Simulation summary

Compound & Case & Functional & Remark & Result \\
\hline
solid V(S2CNEt2)2O & molecular crystal, sp. gr. P21/c, Z(primitive) = 4 & r²SCAN-D4//rev-vdW-DF2 & the same calculation in rev-vdW-DF2 missed its lab check on differences between like compounds & static sublimation energy (no vibrations) 159.8 kJ/mol; sublimation enthalpy at 298 K (estimated as the static energy minus 2RT) 154.9 kJ/mol; D4 dispersion part of the static sublimation energy 83.8 kJ/mol \\
sublimation Ga2(C11H23NO3)2(Me)2(s) → Ga2(C11H23NO3)2(Me)2(g) (C11H23NO3 has SMILES COCCN(CC(C)(C)[O-])CC(C)(C)[O-]) & molecular crystal (hypothetical), prototype: Al analogue, space group: P$\bar{1}$, f.u. per primitive cell: 1 & rev-vdW-DF2 & this method missed its lab check on differences between like compounds; this functional's sublimation energies depend on the pseudopotentials & static sublimation energy (no vibrations) 195.5 kJ/mol; sublimation enthalpy at 298 K 188.6 kJ/mol; energy to separate the crystal into unrelaxed molecules 204.2 kJ/mol; energy change of a free molecule on relaxing from its shape in the crystal -8.7 kJ/mol \\
sublimation 1/2 In2(C5H9O2)2(C4H9)4(s) → InC13H27O2(g) (C5H9O2 has SMILES [O-]CC1CCCO1, C4H9 has SMILES [CH2-]C(C)C) & molecular crystal (hypothetical), prototype: Al analogue, space group: P$\bar{1}$, f.u. per primitive cell: 1 & r²SCAN-D4//rev-vdW-DF2 & the same calculation in rev-vdW-DF2 missed its lab check on differences between like compounds & static sublimation energy (no vibrations) 159.7 kJ/mol; sublimation enthalpy at 298 K 155.1 kJ/mol \\
sublimation La2(OtBu)2(C5H5)4(s) → La2(OtBu)2(C5H5)4(g) & hypothetical molecular crystal isostructural with its erbium counterpart, space group P21/c, 2 formula units per primitive cell & PBE0-D4//rev-vdW-DF2 & the same calculation in rev-vdW-DF2 missed its lab check on differences between like compounds & static sublimation energy (no vibrations) 148.1 kJ/mol; sublimation enthalpy at 298 K 143.3 kJ/mol; D4 dispersion part of the static sublimation energy 158.2 kJ/mol \\
solid Pb(C14H24P)2 (C14H24P has SMILES Cc1c(C(C)(C)C)[p-]c(C(C)(C)C)c1C) & molecular crystal, sp. gr. P21/c, Z(primitive) = 4 & r²SCAN+rVV10//rev-vdW-DF2 & the same calculation in rev-vdW-DF2 missed its lab check on differences between like compounds & static sublimation energy (no vibrations) 158.4 kJ/mol; sublimation enthalpy at 298 K (estimated as the static energy minus 2RT) 153.5 kJ/mol \\
solid Pb(C14H23)2 (C14H23 has SMILES CC(C)c1cc(C(C)C)c(C(C)C)[cH-]1) & molecular crystal, space group P-1, 1 formula unit per primitive cell & r²SCAN+rVV10//rev-vdW-DF2 & the same calculation in rev-vdW-DF2 missed its lab check on differences between like compounds & static sublimation energy (no vibrations) 158.2 kJ/mol; sublimation enthalpy at 298 K 154.8 kJ/mol \\
vaporization of solid CdI$_2$ according to 2 CdI$_2$(s) → Cd$_2$I$_4$(g) & layer structure, SG P3m1, 10 f.u./primitive cell & r²SCAN+rVV10//rev-vdW-DF2 & the same calculation in rev-vdW-DF2 missed its lab check on differences between like compounds & static sublimation energy (no vibrations) 218.8 kJ/mol; sublimation enthalpy at 298 K (estimated as the static energy minus 2RT) 213.9 kJ/mol \\
solid Re(Me)4O & molecular crystal, space group C2/c, 2 formula units per primitive cell & PBE0-D4//rev-vdW-DF2 & the same calculation in rev-vdW-DF2 missed its lab check on differences between like compounds & static sublimation energy (no vibrations) 75.6 kJ/mol; sublimation enthalpy at 298 K 69.6 kJ/mol; D4 dispersion part of the static sublimation energy 72.1 kJ/mol \\
solid Cr(tBu-dad)2 & molecular crystal, sp. gr. P$\bar{1}$, Z(primitive) = 4 & r²SCAN+rVV10//rev-vdW-DF2 & the same calculation in rev-vdW-DF2 missed its lab check on differences between like compounds & static sublimation energy (no vibrations) 132.4 kJ/mol; sublimation enthalpy at 298 K (estimated as the static energy minus 2RT) 127.5 kJ/mol \\
solid Os(cod)(acac)2 & hypothetical molecular crystal isostructural with its ruthenium counterpart, space group P21/c, 4 formula units per primitive cell & r²SCAN+rVV10//rev-vdW-DF2 & the same calculation in rev-vdW-DF2 missed its lab check on differences between like compounds & static sublimation energy (no vibrations) 136.9 kJ/mol; sublimation enthalpy at 298 K (estimated as the static energy minus 2RT) 132.0 kJ/mol \\
solid Fe(C10H14O2)(CO)3 (C10H14O2 has SMILES CCCC(=O)OC1=CC=CCC1) & molecular crystal, sp. gr. P21/c, Z(primitive) = 4 & PBE0-D4//rev-vdW-DF2 & the same calculation in rev-vdW-DF2 missed its lab check on differences between like compounds & static sublimation energy (no vibrations) 92.6 kJ/mol; sublimation enthalpy at 298 K 87.3 kJ/mol; D4 dispersion part of the static sublimation energy 102.7 kJ/mol \\
sublimation 1/4 Cu4(C6H14PSe2)4(s) → CuC6H14PSe2(g) (C6H14PSe2 has SMILES CC(C)P(=[Se])([Se-])C(C)C) & molecular crystal, sp. gr. P21/c, Z(primitive) = 4 & PBE0-D4//rev-vdW-DF2 & the same calculation in rev-vdW-DF2 missed its lab check on differences between like compounds & static sublimation energy (no vibrations) 218.5 kJ/mol; sublimation enthalpy at 298 K (estimated as the static energy minus 2RT) 213.5 kJ/mol \\
solid Cu(C10H12NO)2 (C10H12NO has SMILES CC(C)N=c1cccccc1[O-]) & P41212 molecular crystal, primitive cell of 4 formula units & r²SCAN-D4//rev-vdW-DF2 & the same calculation in rev-vdW-DF2 missed its lab check on differences between like compounds & static sublimation energy (no vibrations) 146.4 kJ/mol; sublimation enthalpy at 298 K 142.2 kJ/mol; D4 dispersion part of the static sublimation energy 95.8 kJ/mol \\
solid Cr(C13H14)(CO)3 (C13H14 has SMILES C=CCC1=C(C)Cc2ccccc21) & molecular crystal, sp. gr. P21/c, Z(primitive) = 4 & r²SCAN-D4//rev-vdW-DF2 & the same calculation in rev-vdW-DF2 missed its lab check on differences between like compounds & static sublimation energy (no vibrations) 122.5 kJ/mol; sublimation enthalpy at 298 K (estimated as the static energy minus 2RT) 117.6 kJ/mol; D4 dispersion part of the static sublimation energy 67.9 kJ/mol \\
solid Os(C10H14)(acac)2 (C10H14 has SMILES CC1=CCC2C=CCC1C2) & molecular crystal, space group P21/c, 4 formula units per primitive cell, hypothetical packing copied from the Ru analogue & PBE0-D4//rev-vdW-DF2 & the same calculation in rev-vdW-DF2 missed its lab check on differences between like compounds & static sublimation energy (no vibrations) 116.0 kJ/mol; sublimation enthalpy at 298 K (estimated as the static energy minus 2RT) 111.1 kJ/mol; D4 dispersion part of the static sublimation energy 134.7 kJ/mol \\
solid C7H20BNSi (SMILES [BH3-][N+]1([Si](C)(C)C)CCCC1) & molecular crystal, sp. gr. P21/c, Z(primitive) = 4 & rev-vdW-DF2 & this method missed its lab check on differences between like compounds; this functional's sublimation energies depend on the pseudopotentials & static sublimation energy (no vibrations) 102.8 kJ/mol; sublimation enthalpy at 298 K 98.0 kJ/mol; energy to separate the crystal into unrelaxed molecules 105.6 kJ/mol; energy change of a free molecule on relaxing from its shape in the crystal -2.8 kJ/mol \\
solid Fe(C8H18N3)2(tmeda) (C8H18N3 has SMILES CC(C)(C)N=N[N-]C(C)(C)C) & molecular crystal, sp. gr. C2/c, Z(primitive) = 2 & r²SCAN-D4//rev-vdW-DF2 & the same calculation in rev-vdW-DF2 missed its lab check on differences between like compounds & static sublimation energy (no vibrations) 122.5 kJ/mol; sublimation enthalpy at 298 K (estimated as the static energy minus 2RT) 117.5 kJ/mol; D4 dispersion part of the static sublimation energy 88.9 kJ/mol \\
solid Ga(iPr-guan)2Cl & molecular crystal, space group P21/c, 4 formula units per primitive cell, hypothetical packing copied from the Al analogue & r²SCAN+rVV10//rev-vdW-DF2 & the same calculation in rev-vdW-DF2 missed its lab check on differences between like compounds & static sublimation energy (no vibrations) 149.9 kJ/mol; sublimation enthalpy at 298 K (estimated as the static energy minus 2RT) 144.9 kJ/mol \\